Calculated properties

Compound  Method  Remark  lg(k∞/s⁻¹) at T = 200 °C  lg(k∞/s⁻¹) at T = 300 °C  lg(k∞/s⁻¹) at T = 400 °C
gas-phase reaction Hf(NMe2)3(NEt2) → HfH(NMe2)3 + EtN=CHMe  transition-state theory on CCSD(T)//PBE0-D3(BJ)  not checked against measurements; the saddle lies below the separated products  -5.3  -2.1  0.2
gas-phase reaction ZnH(NiPr2) → ZnH2 + iPrN=CMe2  transition-state theory on ωB97M(2)//PBE0-D3(BJ)  not checked against measurements  -5.1  -1.8  0.5
the gas-phase reaction SiMe3(StBu) → SiMe3(SH) + Me2C=CH2  transition-state theory on ωB97M-V//PBE0-D3(BJ)  not checked against measurements  -11.8  -7.3  -4.1
gas-phase reaction SnH3(NiPr2) → SnH3(NHiPr) + propene  transition-state theory on ωB97M-V//PBE0-D3(BJ)  not checked against measurements  -15.4  -10.3  -6.7
gas-phase reaction In(OEt)3 → InH(OEt)2 + MeCHO  transition-state theory on CCSD(T)//PBE0-D3(BJ)  not checked against measurements  -1.5  1.1  3.0
gas-phase reaction GeMe3Et → GeHMe3 + C2H4  transition-state theory on PBE0-D3(BJ)  not checked against measurements  -29.9  -22.4  -17.1
the gas-phase reaction ZnH(NHtBu) → ZnH(NH2) + Me2C=CH2  transition-state theory on PBE0-D3(BJ)  not checked against measurements  -15.9  -10.8  -7.2
the gas-phase reaction GaH2(OEt) → GaH2(OH) + C2H4  transition-state theory on r2SCAN-D4//PBE0-D3(BJ)  not checked against measurements  -13.9  -9.1  -5.7
gas-phase reaction In(tBu)3 → InH(tBu)2 + Me2C=CH2  transition-state theory on CCSD(T)//PBE0-D3(BJ)  not checked against measurements  -4.1  -1.1  1.0
gas-phase reaction Hf(nPr)(OMe)3 → HfH(OMe)3 + propene  transition-state theory on PBE0-D3(BJ)  not checked against measurements  -2.7  0.1  2.1
gas-phase reaction TiCl3(NHiPr) → TiCl3(NH2) + propene  transition-state theory on ωB97M-V//PBE0-D3(BJ)  not checked against measurements  -15.8  -10.5  -6.7
gas-phase reaction WO2(OtBu)2 → WO2(OH)(OtBu) + Me2C=CH2  transition-state theory on ωB97M-V  not checked against measurements  -5.5  -2.1  0.3
gas-phase reaction La(OEt)3 → La(OH)(OEt)2 + C2H4  transition-state theory on CCSD(T)//PBE0-D3(BJ)  not checked against measurements  -17.1  -11.7  -7.9
gas-phase reaction GaH2(SiH3) → GaH + SiH4  transition-state theory on ωB97M-V//PBE0-D3(BJ)  not checked against measurements  -4.8  -1.8  0.3
the gas-phase reaction Zn(NEt2)2 → Zn(NHEt)(NEt2) + C2H4  transition-state theory on r2SCAN-D4//PBE0-D3(BJ)  not checked against measurements  -14.4  -9.4  -5.9
gas-phase reaction Nb(OiPr)5 → NbH(OiPr)4 + Me2CO  transition-state theory on PBE0-D3(BJ)  not checked against measurements; the saddle lies below the separated products  -4.8  -1.7  0.5